DFT results

| compound | symmetry | case | method | result |
|---|---|---|---|---|
| monoclinic thiourea | No. 14 | at 8 GPa | vdW-DF-C09 | calculated Eg (direct) 3.855 eV |
| monoclinic Pt4FeMn3 | No. 10 | - | PET-OMat-S (machine-learned potential) | minimum optical phonon frequency ω_min at the Γ point (imaginary modes negative) 50.05 cm-1 |